First-principles data

trigonal TiPt2S2Se4 [P-3m1, no. 164] by r2SCAN+D3(BJ) => lattice parameter a 3.628 angstrom, cell length c 16.49 angstrom
tetragonal WZnAl2 [I-4m2, no. 119], molybdenum incorporated on the tungsten sublattice, site fraction 1/9 by HSE => average DOS within approximately ±0.4 eV of the Fermi level 0.121 states/eV per atom
orthorhombic GdInO3, (100) surface, 8.8-Å-thick slab by r²SCAN => E_surf 1.3 J/m^2
orthorhombic Ca2Ni [Pnma, no. 62], (010) surface, 5.9-Å-thick slab by MACE-MPA-0 (machine-learned potential) => E_surf 0.5 J/m^2
Y6GaAs2, (10-10) film, about 14 Å thick (on the ordered crystal's own axes) by r²SCAN => workfunction 3.0 eV
rhombohedral CsNaTlBi [R3m, no. 160], neutral native sodium interstitial, 32-atom supercell, referenced to the pure elements by PET-OMat-S (machine-learned potential) => formation energy E_f 0.1 eV
WPt2Ge3 [Pmc21], (010) surface, 9.3 Å film by r2SCAN+SOC (remark: doubtful: it includes the strain energy of another functional's geometry) => E_surf 2.1 J/m^2
tetragonal LaYAl2 [P4/mmm, no. 123], cadmium incorporated on the aluminum sublattice, site fraction 1/16 by r²SCAN => lattice parameter a 3.722 angstrom, cell length c 7.408 angstrom, mean distance between the dopant and its 13 nearest neighbours 3.396 angstrom, atomic volume change ΔΩ/Ω0 0.724 %
tetragonal Ba8AgAs5 [I-4, no. 82], germanium incorporated on the arsenic sublattice (site 1 of 2), Ge doping level: 5% by r²SCAN (remark: doubtful: differences from other cells or methods may come from unequal k-meshes, smearings or other settings) => maximum site-projected spin moment 0.511 μ_B
tetragonal SnSi3 [P-4m2, no. 115], neutral silicon vacancy (site 3 of 5), tin-rich, 24 atoms/cell by r²SCAN => formation energy E_f 2.6 eV
CdHgTe2, (001) slab, about 12 Å thick, orientation given in the ordered crystal's axes, with selenium in place of the outermost tellurium by TASK => E_vac − E_CBM 3.6 eV
trigonal Ca2MgS3 [P-3m1, no. 164], (11-20) surface, 9.7-Å-thick slab by LDA => ionization potential 4.6 eV
Mg4RhCu3 [P4/mmm] by r²SCAN => lattice parameter a 4.392 angstrom, cell length c 6.231 angstrom
orthorhombic Na3LiCa2N2I2 [Fmmm, no. 69], antimony incorporated on the calcium sublattice, site fraction 1/6 by r²SCAN => M_tot per cell 1 μ_B, maximum site-projected spin moment 0.189 μ_B
hexagonal ScPdSn [P-62c, no. 190], cadmium incorporated on the palladium sublattice (10-fold site), site fraction 1/12 by r²SCAN (remark: doubtful) => average DOS within approximately ±0.4 eV of the Fermi level 0.336 states/eV per atom
AgInSn [F-43m] by PET-MAD-S 1.6 (machine-learned potential) => formation energy 0.0 eV/atom
triclinic Al5Ga3Ge4O20 [P1, no. 1] by GGA-PBEsol => formation energy -2.3 eV/atom
Be17Hf2 [R-3m], neutral Hf vacancy, 38-atom cell, Be-rich by optB86b-vdW (remark: doubtful: it includes the strain energy of another functional's geometry) => formation energy E_f 2.4 eV
tetragonal MgPd5Al4 [P4/mmm, no. 123], (110) surface, 4.3-Å-thick slab by r²SCAN => average nearest-neighbour interatomic distance 2.569 angstrom, slab thickness d between the centres of the outermost atoms 2.255 angstrom, minimum nearest-neighbour distance 2.480 angstrom
RbMoPO5Cl [P4/nmm], (100) surface, 9.7 Å film by LDA => total magnetic moment per atom 0.1 Bohr magnetons per atom
hexagonal Mg14NbCu [P-6m2, no. 187] by HSE => average DOS within approximately ±0.4 eV of the Fermi level 0.381 states/eV per atom
tetragonal Ti2Au [I4/mmm, no. 139], neutral gold vacancy, periodic cell with 27 atoms by r²SCAN => mean outward displacement of first-shell atoms from the defect site -0.030 angstrom, max. displacement of host atoms 0.050 angstrom
tetragonal CaIr4Si2 [P4_2/mnm, no. 136] by MS-B86bl => average DOS within approximately ±0.4 eV of the Fermi level 0.648 states/eV per atom
Ba2ScBiO2Te3 [Cm] by GGA-PBEsol => CBM effective mass 0.67 mₑ